{"formula": "BAs", "sg": "F-43m", "case": "Fe on B's site at the B core of the 90° Shockley partial, Burgers vector 1/6⟨112⟩, line along ⟨110⟩, glide plane (111), core structure: glide set, with the double-period reconstruction, one defect per 13.5 Å of line", "xc": "r²SCAN", "nearest-neighbor distance of Fe at the dislocation core, charge state 0 [angstrom]": 2.26, "q_Löwdin(Fe) at the dislocation core, defect charge q = 0 [e]": 0.79, "Hirshfeld-projected atomic moment of iron at the dislocation core for defect charge 0 [μ_B]": 2.64, "distance from the dislocation core center to the most stable site, q = 0 [angstrom]": 2.5, "excess Voronoi volume of its most stable site in the clean dislocation core, for charge state 0 [%]": 7.9}